Compound; Symmetry; System; Method; Remark; Result
MoO₂(CH₃)Cl(ads) → MoO₂Cl(ads) + CH₃(ads) on Mo(321); -; -; r²SCAN+rVV10//rev-vdW-DF2; this method puts whole depositions too far uphill; reaction energy at infinite separation of the adsorbed species -0.61 eV
orthorhombic ditungsten carbide; -; -; rev-vdW-DF2; -; mean atomic volume 13 Å^3/atom
V_O in low-density a-InGaZnO₄ (4.75 g/cm³); -; 168-atom sample no. 2; r²SCAN + transition-state theory; "a learned potential made the glass; not checked against measurements"; "Ea of defect diffusion in charge state +2, 100–400 °C 1.92 eV; log10 of the diffusion pre-exponential factor D0 in cm²/s, charge state +2, 100 to 400 °C -1.0"
Σ3 (111)[1-10] symmetric tilt CSL boundary in CsCl-type RuAl with Al substituted by Ti; -; one solute atom per 0.62 nm²; r²SCAN; not checked against measurements; minimum segregation energy over all sites, relative to a substitutional site in bulk RuAl (negative if bound) 0.27 eV
gaseous RhBr3⁺; -; quartet, cation of: rhodium tribromide; PBE0-D3(BJ)//ωB97X-D3(BJ); "a ground state's spin is unsure; the ion may have a lower form"; E_elec(S = 1/2) − E_elec(S = 3/2) 0.17 eV
gas-phase reaction Rh(acac)(cod) → Rh(cod) + acac; -; acac: acetylacetonate, cod: 1,5-cyclooctadiene; optB88-vdW//PBE0-D3(BJ); not checked against measurements; molar reaction enthalpy at 298 K 421.0 kJ mol⁻¹
a parallel bilayer of H-WTe2 on H-MoTe2 in AbA AbA stacking; -; sites lettered from the bottom, anions in capitals, strained to a common lattice; HSE06-D3(BJ) on r²SCAN+rVV10 geometries; "not checked against measurements; sensitive to the layer spacing, which this method didn't relax"; energy relative to AbA BcB stacking 178.63 meV per unit cell
the intermediate in the aqueous cleavage of the P-O bond of PO(OH)2-OSi(OH)3 (a cluster model of phosphosilicate glass) by HF; -; "3 further explicit waters, etchant at 1 mol/L, associative path; at this point: adduct"; ωB97M-V/SMD//B3LYP-D4; -; "bond order (Wiberg) of the P–O linkage to the departing fragment 0.63; IAO partial charge of the central P 2.28 e; net atomic charge of the leaving O from IAO population analysis -1.01 e; WBI of the newly formed P–F bond 0.49"
bare NiAl(110) surface; -; O atom (bonded to H and C, and to Al of the surface) of intact adsorbed CF3COOH, coverage 1.08 per nm²; r²SCAN+rVV10; -; "d(O–H) 0.97 angstrom; d(O–C) 1.56 angstrom; O–Al(surf) bond length 1.90 angstrom; z − z(top heavy atom of the adsorbate-free surface) 1.9 angstrom"
HexSH adsorbed on hydroxylated monoclinic HfO2(-111), with 2.3 terminal OH and 2.3 bridging OH per nm²; -; coverage 0.76 per nm², intact; r²SCAN+rVV10; -; "shortest S_ads–Hf_surf bond distance 2.82 angstrom; d_min(H···O) for S-H···O hydrogen bonds donated by the adsorbate 1.90 angstrom; largest S-H bond length change upon adsorption 0.025 angstrom"
amorphous In-Ga oxide (In:Ga = 1:1); -; Ga atom (bonded to 4 O at 1.80 to 1.89 Å), defect-free, quenched sample 3; LAK on r²SCAN geometries; "such values missed their lab check; a learned potential made the glass"; ⁷¹Ga C_Q -17.8 MHz
tetragonal BaTiO3; P4mm; As on O's site, on the 1b site with 2 Ti neighbours at a mean 2.05 Å; r²SCAN; the perfect host is probably unstable at 0 K; "shortest As–Ti bond length, q = -1 2.26 angstrom; As off-site displacement, q = -1 0.08 angstrom"